DFT results

compound & space group & case & functional & cleavage energy [J/m²] \\
\hline
Mo1 Se3 Sn1 Te1 & Pm & free-standing 2D crystal, 2-layer & r2SCAN+rVV10 & 0.35 \\